Computed values

According to vdW-DF2, GaEt3 adsorbed on bare Mo(110) (molecular adsorption, coverage 0.89 nm⁻²) (remark: the same calculation in r2SCAN+rVV10 missed its lab check; at best metastable, as a reacted form is lower in r2SCAN+rVV10) has an E$_{ads}$ (negative for stable adsorption) of -1.04 eV.
According to rev-vdW-DF2, Ni(cyclo[CCHCHCHCH]) adsorbed on Ni/Si-terminated NiSi(010) (axes b < a < c) has a q$_{Bader}$(ads) of -1.47 e, a ΔWF on adsorption, 1.16 nm² per adsorbate of -0.40 eV and a largest harmonic frequency of the adsorbed species of 3130 cm⁻¹.
According to scalar-relativistic Hartree-Fock, an isolated neutral Y–In atom pair (lowest-energy state found, zero impact parameter, as a function of c.m. collision energy) (remark: not checked against measurements) has a r$_{min}$ at 1 eV of 2.418 Å, a r$_{min}$ at 3 eV of 2.206 Å, a r$_{min}$ at 10 eV of 1.876 Å, a r$_{min}$ at 30 eV of 1.547 Å, a r$_{min}$ at 100 eV of 1.207 Å and a r$_{min}$ at 300 eV of 0.937 Å.
At the r2SCAN level, a Ga atom (bonded to 4 O; 3.61 Å from the defect) at an O vacancy (charge 0; the missing O was bonded to 1 In, 1 Ga and 1 Zn; nearest metals In at 1.6 Å, Ga at 1.7 Å, Zn at 2.2 Å, Zn at 3.0 Å and Ga at 3.6 Å) in InGaZnO$_{4}$ in the amorphous state (remark: not checked against measurements; a learned potential made the glass; with the core hole its sign may differ) shows an initial-state Ga 1s core-level binding energy shift relative to the Ga average in the defect-free film of -0.41 eV and an initial-state contribution to the Ga 1s binding energy shift, referenced to the same atom with no defect present of 0.06 eV.
At the PBEsol on HSE06 geometries level, interstitial Fe in alpha-quartz SiO2 [P3221] (charge +2, spin 2, about C1 symmetry, nucleus: O with 2 Si at 1.66 to 1.67 Å and 1 Fe at 2.25 Å, 2.25 Å from the atom with the most spin) shows a ¹⁷O A$_{iso}$ of -9.06 MHz, a uniaxial hyperfine constant b of the oxygen-17 nucleus (A∥ = a + 2b) of -2.25 MHz and an integrated spin magnetization in the atom's Voronoi volume of 0.058 electrons.
According to r2SCAN-D4/SMD//B3LYP-D4 with no outer waters and a literature proton hydration energy, the aqueous half-reaction [AuCl(H2O)3]²⁺ + 2 e⁻ ⇌ [AuCl(H2O)] + 2 H2O (remark: the same calculation in ωB97M-V/SMD missed its lab check; the method's mean absolute error on like measurements is 0.26 V) has an E⁰ vs. standard hydrogen electrode of 1.80 V.
At the DD-PBE0 on r2SCAN geometries level, an excess Na atom in non-crystalline Al$_{2}$SiO$_{5}$ (+1 charge state, average over supercells) (remark: not checked against measurements; a learned potential made the glass) shows a migration energy barrier to a distance of 10 Å, referenced to the lowest site of 1.60 eV.
At the transition-state theory on rev-vdW-DF2//r2SCAN+rVV10 level, the reaction EtSH → SEt* + H* (by S-H scission, on the surface's metal atoms; EtSH = ethanethiol) on pristine TiN(100) (in-plane cell area 1.16 nm², pressure of the gas 10 Pa) (remark: this method missed its lab check on sticking probabilities; a structure isn't fully relaxed) shows a k$_{B}$ T² d ln k/dT for the reaction from the adsorbed state at 250 °C of 0.52 eV, a log10[k(250 °C)/s⁻¹] for the adsorbed precursor state reacting of 8.0, a common logarithm of the rate coefficient for the reverse process (per second) at 250 °C of 5.8 and a log10 of the reaction probability per surface collision at 250 °C of -2.2.